DFT results

Task: estimate the PBE0-D3(BJ)//ωB97X-D3(BJ) result for the gas-phase dissociative ionization e⁻ + nBuOH → nBu⁺ (rearranged) + OH + 2 e⁻ (parent molecule: 1-butanol).
Answer: thermochemical onset at 0 K 10.88 eV

Q: What does ωB97M-V//ωB97X-D3(BJ) give for the gas-phase dissociative ionization e⁻ + ZnEt(OEt) → ZnEt⁺ + OEt + 2 e⁻ (remark: not checked against measurements; a structure keeps a stray imaginary mode)?
A: The thermochemical onset at 0 K is 10.60 eV.

Q: What does r2SCAN-D4//ωB97X-D3(BJ) give for the gas-phase dissociative ionization e⁻ + IrHCl2 → IrHCl + Cl⁺ + 2 e⁻ (remark: not checked against measurements)?
A: The thermochemical onset at 0 K is 17.15 eV.

Q: What does r2SCAN-D4//ωB97X-D3(BJ) give for the gas-phase dissociative electron attachment e⁻ + SnF2Br2 → SnF2Br⁻ + Br (remark: not checked against measurements)?
A: The thermochemical onset at 0 K is -0.97 eV.

Q: What does CCSD(T)//ωB97X-D3(BJ) give for the gas-phase dissociative ionization e⁻ + Mo(dmae) → Mo + dmae⁺ (rearranged) + 2 e⁻ (dmae: 2-dimethylaminoethoxo) (remark: not checked against measurements)?
A: The thermochemical onset at 0 K is 8.20 eV.

Q: What does PBE0-D3(BJ)//ωB97X-D3(BJ) give for the gas-phase dissociative ionization e⁻ + CF2CFCF2 → C2F3⁺ + CF2 + 2 e⁻ (parent molecule: pentafluoroallyl radical) (remark: not checked against measurements; a ground state's spin is unsure)?
A: The thermochemical onset at 0 K is 13.40 eV.

Q: What does ωB97M-V//ωB97X-D3(BJ) give for the reaction Ni(CO)₂(NH₃)(g) + e⁻ → Ni(CO)₂(g) + NH₃⁺(g) + 2e⁻ (remark: not checked against measurements)?
A: The thermochemical onset at 0 K is 11.00 eV.

Task: estimate the CCSD(T)//ωB97X-D3(BJ) result for the gas-phase ion-pair formation e⁻ + Si(OtBu) → Si⁻ + OtBu⁺ (rearranged) + e⁻ (remark: not checked against measurements).
Answer: thermochemical onset at 0 K 9.14 eV

Q: What does B2GP-PLYP-D3(BJ)//ωB97X-D3(BJ) give for the gas-phase dissociative electron attachment e⁻ + Si(CF3)Cl3 → Si(CF3)Cl2 + Cl⁻ (remark: not checked against measurements)?
A: The thermochemical onset at 0 K is 1.16 eV.

Task: estimate the CCSD(T)//ωB97X-D3(BJ) result for the gas-phase dissociative ionization e⁻ + GeHFCl2 → GeHCl2 + F⁺ + 2 e⁻ (remark: not checked against measurements).
Answer: thermochemical onset at 0 K 22.70 eV

Q: What does PBE0-D3(BJ)//ωB97X-D3(BJ) give for the gas-phase EI fragmentation pathway GaBr₃ + e⁻ → GaBr₂ + Br⁺ + 2e⁻ (remark: not checked against measurements)?
A: The thermochemical onset at 0 K is 15.19 eV.

Q: What does r2SCAN-D4//ωB97X-D3(BJ) give for the reaction CrO₂(OH)(g) + e⁻ → CrO(OH)(g) + O⁻(g) (remark: not checked against measurements)?
A: The thermochemical onset at 0 K is 3.77 eV.

Q: What does B2GP-PLYP-D3(BJ)//ωB97X-D3(BJ) give for the gas-phase dissociative electron attachment e⁻ + NbCl4(NHMe) → NbCl4 + NHMe⁻ (remark: not checked against measurements)?
A: The thermochemical onset at 0 K is 2.45 eV.

Task: estimate the B2GP-PLYP-D3(BJ)//ωB97X-D3(BJ) result for the gas-phase ion-pair formation e⁻ + Te(iPr)F → Te(iPr)⁺ + F⁻ + e⁻ (remark: not checked against measurements).
Answer: thermochemical onset at 0 K 8.21 eV

Task: estimate the CCSD(T)//ωB97X-D3(BJ) result for the gas-phase dissociative ionization e⁻ + phenol → Ph⁺ + OH + 2 e⁻.
Answer: thermochemical onset at 0 K 12.96 eV

Task: estimate the ωB97M-V//ωB97X-D3(BJ) result for the gas-phase EI fragmentation pathway MoO(NH₂)₂ + e⁻ → Mo(NH₂)₂ + O⁺ + 2e⁻ (remark: not checked against measurements; a ground state's spin is unsure).
Answer: thermochemical onset at 0 K 20.31 eV